Computed values

With vdW-DF, we obtain for LaCu₃As₂ (P3̄m1, trigonal) (on the lattice of LaCu3P2) a DOS within ~0.2 eV of EF of 0.087 states/eV per atom.

Calculations on MgZnSiAl₂ (I4mm, tetragonal) (+1% uniaxial strain along [110]) with r²SCAN yield a DOS within ~0.2 eV of EF of 0.293 states/eV per atom, a strain energy per atom of 0.283 meV/atom and a σ (uniaxial, tension positive) of 0.669 GPa.

With vdW-DF-cx, we obtain for In₄N₂PSb (Cm, monoclinic) a DOS within ~0.2 eV of EF of 0.181 states/eV per atom.

With HSE06, we obtain for HfCrN (P4/nmm) (+1% uniaxial strain along [001]) a DOS within ~0.2 eV of EF of 0.315 states/eV per atom, a strain energy per atom of 1.518 meV/atom and a σ (uniaxial, tension positive) of 3.885 GPa.

Calculations on MoCr₄Al (F4̄3m, cubic) (+1.5% uniaxial strain along [110]) with SCAN yield a DOS within ~0.2 eV of EF of 0.545 states/eV per atom.

With r²SCAN, we obtain for Sr₂Pt (R3̄m, rhombohedral) a DOS within ~0.2 eV of EF of 0.377 states/eV per atom and a ⟨vF⟩ of 5.246 10⁵ m/s.

Calculations on Pt₃Ni₃Ge₄ (Cm, monoclinic) (at 5 GPa) with PBEsol yield a DOS within ~0.2 eV of EF of 0.410 states/eV per atom.

Calculations on ZrFeCo₄ (F4̄3m, cubic) with LDA yield a DOS within ~0.2 eV of EF of 1.176 states/eV per atom, a spin polarization near the Fermi level of -53.05 %, a max. atomic spin moment ms of 2.715 Bohr magnetons, a MAE per atom (> 0 for easy axis) of 0.000 meV/atom, a magnetocrystalline anisotropy energy density (positive for an easy axis) of 0.000 MJ/m³ and an orbital magnetic moment of the most magnetic element of 0.071 Bohr magnetons.

Calculations on HfCu₄Zn (F4̄3m, cubic) with LDA yield a DOS within ~0.2 eV of EF of 0.197 states/eV per atom.

With r²SCAN, we obtain for Rb2AuNiF6 (Fm-3m) (on the lattice of Rb2AgNiF6) a DOS within ~0.2 eV of EF of 0.159 states/eV per atom, a spin polarization near the Fermi level of 100 % and a max. atomic spin moment ms of 1.479 Bohr magnetons.

With rev-vdW-DF2, we obtain for bismuth telluride (C2/m, monoclinic) (at 1 GPa) a DOS within ~0.2 eV of EF of 0.075 states/eV per atom.

With HSE06, we obtain for TiPdSi (P6₃mc, hexagonal) a DOS within ~0.2 eV of EF of 0.274 states/eV per atom, a GH of 73.78 GPa, a Young's modulus (Voigt–Reuss–Hill average) of 192.5 GPa, a total energy with respect to the Pnma structure of 126.9 meV/atom, an isotropic Poisson ratio (VRH) of 0.305 and a polycrystalline P-wave velocity of 6.256 km/s.

With PBEsol, we obtain for Ti3Mo2C2N3 (R3m) (at 4 GPa) a DOS within ~0.2 eV of EF of 0.425 states/eV per atom.

Calculations on Pd₃Co₃Ni (I4mm, tetragonal) with r²SCAN yield a DOS within ~0.2 eV of EF of 0.841 states/eV per atom, a spin polarization near the Fermi level of -64.63 % and a max. atomic spin moment ms of 2.158 Bohr magnetons.

With WC, we obtain for Ga₅N₄P (I4̄m2, tetragonal) (+1% biaxial strain in the (001) plane, other dimensions held) a DOS within ~0.2 eV of EF of 0.046 states/eV per atom.

Calculations on YIrGe₂ (Cmcm, orthorhombic) with r2SCAN+SOC yield a DOS within ~0.2 eV of EF of 0.405 states/eV per atom.